Computed values

When N on O's site in amorphous InGaZnO4 (at an O site originally bonded to Ga at 1.86 Å, In at 2.17 Å, Zn at 2.18 Å, Zn at 2.19 Å) is calculated with HSE06 (relaxed in HSE06) (remark: a learned potential made the glass; not checked against measurements, and a related check on crystals missed; one site in one model), the transition level below conduction band (+1/0) is 0.44 eV, the transition level below conduction band (0/-1) is 0.72 eV, the transition level above valence band (+1/-1) is 2.06 eV, the transition level above valence band (+1/0) is 2.20 eV and the transition level above valence band (0/-1) is 1.92 eV.